Re (P63/mmc), free-standing 0.48 nm diameter [10-10] nanowire, 6 atoms per repeat, 300 K, current along the wire / PBEsol on rescaled r²SCAN geometries (remark: not checked against measurements; functionals differ widely on its moments) / ballistic conductance (Fermi level shifted by -0.2 eV): 2.15 G₀ / ballistic conductance (Fermi level shifted by -0.1 eV): 1.98 G₀ / ballistic conductance (Fermi level shifted by +0.1 eV): 1.02 G₀ / ballistic conductance (Fermi level shifted by +0.2 eV): 1.00 G₀
Pd2Al3 (P-3m1), free-standing 0.58 nm diameter [2-1-10] nanowire, 7 atoms per repeat, as Al4Pd3, 300 K, current along the wire / PBEsol + non-self-consistent spin-orbit coupling on rescaled r²SCAN geometries (remark: not checked against measurements) / ballistic conductance (Fermi level shifted by -0.2 eV): 2.67 G₀ / ballistic conductance (Fermi level shifted by -0.1 eV): 4.55 G₀ / ballistic conductance (Fermi level shifted by +0.1 eV): 3.30 G₀ / ballistic conductance (Fermi level shifted by +0.2 eV): 3.68 G₀
orthorhombic AlCu3 (Pmmn), unsupported Ø 0.77 nm nanowire with [010] axial orientation, made, with the a axis shorter than b, 20 atoms per repeat, as Al5Cu15, 300 K, current along the wire / r²SCAN (remark: not checked against measurements) / ballistic conductance (Fermi level shifted by -0.2 eV): 5.57 G₀ / ballistic conductance (Fermi level shifted by -0.1 eV): 5.36 G₀ / ballistic conductance (Fermi level shifted by +0.1 eV): 6.07 G₀ / ballistic conductance (Fermi level shifted by +0.2 eV): 6.40 G₀
hexagonal NbSi2 (P6_222), unsupported Ø 1.08 nm nanowire with [2-1-10] axial orientation, made, 30 atoms per repeat, as Nb10Si20, 300 K, current along the wire / r²SCAN (remark: not checked against measurements; partly reconstructed from the ideal cut; magnetic here, unlike the bulk, perhaps spuriously; functionals differ widely on its moments; its moments gain little, and may vanish with more k-points; very sensitive to the Fermi level) / ballistic conductance: 2.00 G₀ / ballistic conductance per cross-sectional area: 0.170 ×10¹⁵ S/m² / ratio to the bulk's ballistic conductance per area: 0.474 / ratio to the bulk's conductivity (at the same constant relaxation time): 0.196 / share of the ballistic conductance in the majority spin channel: 42 %
hexagonal TaSi2 (P6_222), unsupported Ø 0.59 nm nanowire with [2-1-10] axial orientation, made, 9 atoms per repeat, as Ta3Si6, 300 K, current along the wire / PBEsol + non-self-consistent spin-orbit coupling on rescaled r²SCAN geometries (remark: not checked against measurements; partly reconstructed from the ideal cut; very sensitive to the Fermi level) / ballistic conductance: 1.03 G₀ / ballistic conductance per cross-sectional area: 0.296 ×10¹⁵ S/m² / ratio to the bulk's ballistic conductance per area: 0.795 / ratio to the bulk's conductivity (at the same constant relaxation time): 1.01
hexagonal Co (P6_3/mmc), unsupported Ø 1.05 nm nanowire with [0001] axial orientation, made, 33 atoms per repeat, 300 K, current along the wire / GGA-PBEsol (remark: not checked against measurements; a lower magnetic state may have been missed) / ballistic conductance (Fermi level shifted by -0.2 eV): 9.34 G₀
orthorhombic NiSi (Pnma), unsupported Ø 1.51 nm nanowire with [001] axial orientation, made, 84 atoms per repeat, as Ni42Si42, 300 K, current along the wire / RPBE on rescaled r²SCAN geometries (remark: not checked against measurements; partly reconstructed from the ideal cut) / ballistic conductance (Fermi level shifted by -0.2 eV): 4.82 G₀ / ballistic conductance (Fermi level shifted by -0.1 eV): 5.23 G₀ / ballistic conductance (Fermi level shifted by +0.1 eV): 5.16 G₀ / ballistic conductance (Fermi level shifted by +0.2 eV): 6.06 G₀
Al3Ir (P63/mmc), free-standing 0.85 nm diameter [2-1-10] nanowire, 16 atoms per repeat, as Al12Ir4, 300 K, current along the wire / PBEsol + non-self-consistent spin-orbit coupling on rescaled r²SCAN geometries (remark: not checked against measurements; partly reconstructed from the ideal cut) / ballistic conductance (Fermi level shifted by -0.2 eV): 1.11 G₀ / ballistic conductance (Fermi level shifted by -0.1 eV): 1.86 G₀ / ballistic conductance (Fermi level shifted by +0.1 eV): 2.93 G₀ / ballistic conductance (Fermi level shifted by +0.2 eV): 3.04 G₀
cubic Al2Au (Fm-3m), unsupported Ø 0.96 nm nanowire with [100] axial orientation, made, 24 atoms per repeat, as Al16Au8, 300 K, current along the wire / PBEsol + non-self-consistent spin-orbit coupling on rescaled r²SCAN geometries (remark: not checked against measurements) / ballistic conductance: 3.32 G₀ / ballistic conductance per cross-sectional area: 0.357 ×10¹⁵ S/m² / ratio to the bulk's ballistic conductance per area: 0.540 / ratio to the bulk's conductivity (at the same constant relaxation time): 0.263
trigonal Al3Cu2 (P-3m1), unsupported Ø 1.16 nm nanowire with [2-1-10] axial orientation, made, 30 atoms per repeat, as Al18Cu12, 300 K, current along the wire / RPBE on rescaled r²SCAN geometries (remark: not checked against measurements; functionals differ widely on its moments) / ballistic conductance (Fermi level shifted by -0.2 eV): 8.16 G₀ / ballistic conductance (Fermi level shifted by -0.1 eV): 8.60 G₀ / ballistic conductance (Fermi level shifted by +0.1 eV): 9.10 G₀ / ballistic conductance (Fermi level shifted by +0.2 eV): 9.36 G₀
TaN (P-6m2), free-standing 1.56 nm diameter [2-1-10] nanowire, 52 atoms per repeat, as Ta26N26, 300 K, current along the wire / PBEsol on rescaled r²SCAN geometries (remark: not checked against measurements) / ballistic conductance (Fermi level shifted by -0.2 eV): 10.5 G₀ / ballistic conductance (Fermi level shifted by -0.1 eV): 11.8 G₀ / ballistic conductance (Fermi level shifted by +0.1 eV): 11.4 G₀ / ballistic conductance (Fermi level shifted by +0.2 eV): 11.2 G₀
cubic Al2Pt (Fm-3m), unsupported Ø 1.14 nm nanowire with [110] axial orientation, made, 25 atoms per repeat, as Al16Pt9, 300 K, current along the wire / RPBE on rescaled r²SCAN geometries (remark: not checked against measurements) / ballistic conductance: 8.35 G₀ / ballistic conductance per cross-sectional area: 0.615 ×10¹⁵ S/m² / ratio to the bulk's ballistic conductance per area: 0.710 / ratio to the bulk's conductivity (at the same constant relaxation time): 0.426
tetragonal HfAl3 (I4/mmm), unsupported Ø 0.48 nm nanowire with [110] axial orientation, made, D022 structure, 6 atoms per repeat, as Al4Hf2, 300 K, current along the wire / PBEsol on rescaled r²SCAN geometries (remark: not checked against measurements; partly reconstructed from the ideal cut) / ballistic conductance: 1.51 G₀ / ballistic conductance per cross-sectional area: 0.636 ×10¹⁵ S/m² / ratio to the bulk's ballistic conductance per area: 1.38 / ratio to the bulk's conductivity (at the same constant relaxation time): 0.782 / share of the ballistic conductance in the majority spin channel: 34 %
tetragonal TiAl3 (I4/mmm), unsupported Ø 1.58 nm nanowire with [100] axial orientation, made, D022 structure, 48 atoms per repeat, as Al36Ti12, 300 K, current along the wire / r²SCAN (remark: not checked against measurements; magnetic here, unlike the bulk, perhaps spuriously; functionals differ widely on its moments) / ballistic conductance (Fermi level shifted by -0.2 eV): 8.35 G₀ / ballistic conductance (Fermi level shifted by -0.1 eV): 8.85 G₀ / ballistic conductance (Fermi level shifted by +0.1 eV): 9.47 G₀ / ballistic conductance (Fermi level shifted by +0.2 eV): 8.92 G₀
orthorhombic ZrSi2 (Cmcm), unsupported Ø 0.42 nm nanowire with [001] axial orientation, made, 3 atoms per repeat, as ZrSi2, 300 K, current along the wire / PBEsol on rescaled r²SCAN geometries (remark: not checked against measurements; another spin state competes) / ballistic conductance (Fermi level shifted by -0.2 eV): 1.87 G₀ / ballistic conductance (Fermi level shifted by -0.1 eV): 1.54 G₀ / ballistic conductance (Fermi level shifted by +0.1 eV): 2.01 G₀ / ballistic conductance (Fermi level shifted by +0.2 eV): 2.79 G₀
hexagonal Ti (P6_3/mmc), unsupported Ø 0.44 nm nanowire with [0001] axial orientation, made, 4 atoms per repeat, 300 K, current along the wire / r²SCAN (remark: not checked against measurements; a lower magnetic state may have been missed; magnetic here, unlike the bulk, perhaps spuriously; another spin state competes) / ballistic conductance (Fermi level shifted by -0.2 eV): 1.33 G₀ / ballistic conductance (Fermi level shifted by -0.1 eV): 1.50 G₀ / ballistic conductance (Fermi level shifted by +0.1 eV): 2.44 G₀ / ballistic conductance (Fermi level shifted by +0.2 eV): 1.78 G₀
tetragonal MoSi2 (I4/mmm), unsupported Ø 2.04 nm nanowire with [100] axial orientation, made, 78 atoms per repeat, as Mo26Si52, 300 K, current along the wire / RPBE on rescaled r²SCAN geometries (remark: not checked against measurements; functionals differ widely on its moments; its moments gain little, and may vanish with more k-points) / ballistic conductance (Fermi level shifted by -0.2 eV): 13.5 G₀ / ballistic conductance (Fermi level shifted by -0.1 eV): 14.3 G₀ / ballistic conductance (Fermi level shifted by +0.1 eV): 11.0 G₀ / ballistic conductance (Fermi level shifted by +0.2 eV): 9.78 G₀
TiSi2 (Cmcm), free-standing 1.47 nm diameter [100] nanowire, 42 atoms per repeat, as Ti14Si28, 300 K, current along the wire / r²SCAN (remark: not checked against measurements; magnetic here, unlike the bulk, perhaps spuriously; functionals differ widely on its moments; its moments gain little, and may vanish with more k-points) / ballistic conductance (Fermi level shifted by -0.2 eV): 7.88 G₀ / ballistic conductance (Fermi level shifted by -0.1 eV): 7.03 G₀ / ballistic conductance (Fermi level shifted by +0.1 eV): 5.31 G₀ / ballistic conductance (Fermi level shifted by +0.2 eV): 4.94 G₀
ScAl (Pm-3m), free-standing 1.52 nm diameter [100] nanowire, 32 atoms per repeat, as Al16Sc16, 300 K, current along the wire / RPBE on rescaled r²SCAN geometries (remark: not checked against measurements) / ballistic conductance: 7.81 G₀ / ballistic conductance per cross-sectional area: 0.325 ×10¹⁵ S/m² / ratio to the bulk's ballistic conductance per area: 0.857 / ratio to the bulk's conductivity (at the same constant relaxation time): 0.544 / share of the ballistic conductance in the majority spin channel: 51 %
cubic AlRu (Pm-3m), unsupported Ø 1.83 nm nanowire with [110] axial orientation, made, 84 atoms per repeat, as Al42Ru42, 300 K, current along the wire / r²SCAN (remark: not checked against measurements; magnetic here, unlike the bulk, perhaps spuriously; functionals differ widely on its moments; the k-mesh may miscount a channel) / ballistic conductance (Fermi level shifted by -0.2 eV): 17.8 G₀ / ballistic conductance (Fermi level shifted by -0.1 eV): 18.5 G₀ / ballistic conductance (Fermi level shifted by +0.1 eV): 15.9 G₀ / ballistic conductance (Fermi level shifted by +0.2 eV): 15.7 G₀
trigonal Al3Pt2 (P-3m1), unsupported Ø 1.25 nm nanowire with [0001] axial orientation, made, 40 atoms per repeat, as Al24Pt16, 300 K, current along the wire / r²SCAN (remark: not checked against measurements) / ballistic conductance: 7.11 G₀ / ballistic conductance per cross-sectional area: 0.449 ×10¹⁵ S/m² / ratio to the bulk's ballistic conductance per area: 1.40 / ratio to the bulk's conductivity (at the same constant relaxation time): 0.704
trigonal Ta2N (P-3m1), unsupported Ø 0.81 nm nanowire with [2-1-10] axial orientation, made, 12 atoms per repeat, as Ta8N4, 300 K, current along the wire / RPBE on rescaled r²SCAN geometries (remark: not checked against measurements) / ballistic conductance (Fermi level shifted by -0.2 eV): 3.61 G₀ / ballistic conductance (Fermi level shifted by -0.1 eV): 2.72 G₀ / ballistic conductance (Fermi level shifted by +0.1 eV): 3.62 G₀ / ballistic conductance (Fermi level shifted by +0.2 eV): 4.11 G₀
cubic AlMo3 (Pm-3n), unsupported Ø 0.64 nm nanowire with [110] axial orientation, made, 15 atoms per repeat, as Al4Mo11, 300 K, current along the wire / r²SCAN (remark: not checked against measurements; another spin state competes) / ballistic conductance: 2.14 G₀ / ballistic conductance per cross-sectional area: 0.509 ×10¹⁵ S/m² / ratio to the bulk's ballistic conductance per area: 1.02 / ratio to the bulk's conductivity (at the same constant relaxation time): 0.502
orthorhombic PtSi (Pnma), unsupported Ø 1.17 nm nanowire with [100] axial orientation, made, 40 atoms per repeat, as Pt20Si20, 300 K, current along the wire / RPBE on rescaled r²SCAN geometries (remark: not checked against measurements; partly reconstructed from the ideal cut) / ballistic conductance: 4.81 G₀ / ballistic conductance per cross-sectional area: 0.339 ×10¹⁵ S/m² / ratio to the bulk's ballistic conductance per area: 0.782 / ratio to the bulk's conductivity (at the same constant relaxation time): 0.344
tetragonal ZrAl3 (I4/mmm), unsupported Ø 0.62 nm nanowire with [100] axial orientation, made, D023 structure, 7 atoms per repeat, as Al5Zr2, 300 K, current along the wire / RPBE on rescaled r²SCAN geometries (remark: not checked against measurements) / ballistic conductance: 3.91 G₀ / ballistic conductance per cross-sectional area: 0.985 ×10¹⁵ S/m² / ratio to the bulk's ballistic conductance per area: 2.30 / ratio to the bulk's conductivity (at the same constant relaxation time): 1.60 / share of the ballistic conductance in the majority spin channel: 39 %
cubic AlOs (Pm-3m), unsupported Ø 0.59 nm nanowire with [100] axial orientation, made, 6 atoms per repeat, as Al3Os3, 300 K, current along the wire / RPBE on rescaled r²SCAN geometries (remark: not checked against measurements; its moments gain little, and may vanish with more k-points) / ballistic conductance: 4.71 G₀ / ballistic conductance per cross-sectional area: 1.32 ×10¹⁵ S/m² / ratio to the bulk's ballistic conductance per area: 1.07 / ratio to the bulk's conductivity (at the same constant relaxation time): 0.602 / share of the ballistic conductance in the majority spin channel: 39 %
OsSi (Pm-3m), free-standing 0.97 nm diameter [110] nanowire, 24 atoms per repeat, as Os12Si12, 300 K, current along the wire / r²SCAN (remark: not checked against measurements) / ballistic conductance: 6.98 G₀ / ballistic conductance per cross-sectional area: 0.738 ×10¹⁵ S/m² / ratio to the bulk's ballistic conductance per area: 1.61 / ratio to the bulk's conductivity (at the same constant relaxation time): 0.834
orthorhombic HfSi2 (Cmcm), unsupported Ø 1.3 nm nanowire with [001] axial orientation, made, 30 atoms per repeat, as Hf10Si20, 300 K, current along the wire / PBEsol on rescaled r²SCAN geometries (remark: not checked against measurements) / ballistic conductance (Fermi level shifted by -0.2 eV): 4.97 G₀ / ballistic conductance (Fermi level shifted by -0.1 eV): 4.73 G₀ / ballistic conductance (Fermi level shifted by +0.1 eV): 6.24 G₀ / ballistic conductance (Fermi level shifted by +0.2 eV): 8.83 G₀
cubic CoSi (P2_13), unsupported Ø 0.78 nm nanowire with [100] axial orientation, made, 20 atoms per repeat, as Co10Si10, 300 K, current along the wire / r²SCAN (remark: not checked against measurements; magnetic here, unlike the bulk, perhaps spuriously; functionals differ widely on its moments; another spin state competes; another spin state is nearly tied, and may conduct very differently; very sensitive to the Fermi level) / ballistic conductance (Fermi level shifted by -0.2 eV): 1.78 G₀ / ballistic conductance (Fermi level shifted by -0.1 eV): 1.25 G₀ / ballistic conductance (Fermi level shifted by +0.1 eV): 2.04 G₀ / ballistic conductance (Fermi level shifted by +0.2 eV): 1.12 G₀